DFT results

Crystal  Case  Functional  Remark  Core-level Ga 2p3/2 binding-energy shift (relative to the substrate's own line) [eV]  Initial-state part of the Ga 2p3/2 shift (relative to the substrate's own line) [eV]  Final-state (screening) part of the Ga 2p3/2 shift (relative to the substrate's own line) [eV]
a-InGaZnO4 with OH coverage of 6.9 nm⁻²  surface Ga atom (bonded to 4 O, and to N of the adsorbate; 0.7 Å below the adsorbate-free surface's top heavy atom) beside reacted ZrCp(NMe2)3 (turned into C11H24N3Zr (with H from the slab, on Ga and O)), coverage 0.86 per nm²  r2SCAN ΔSCF on r2SCAN+rVV10 geometries  its lab check passed, but had no case like this; one small patch, and a learned potential made the glass; the surface is metastable, as it has a lower form; other products may be lower  0.43  0.22  0.21